Calculated properties

ordered Zr0.25Ti1.75N (Cm, No. 8), +2% equibiaxial strain in (001), other strain components zero
functional: PW91
density of states within about 0.4 eV of the Fermi energy: 0.571 states/eV per atom
strain energy E_s: 14.31 meV per atom
average of the two in-plane principal stresses (tension taken as positive): 8.482 GPa

WMoSe3Te (P3m1)
functional: DFT-LDA
remark: doubtful: the gap is so narrow that the bands may be inverted
orientationally averaged effective hole mass (harmonic average): 1.202 mₑ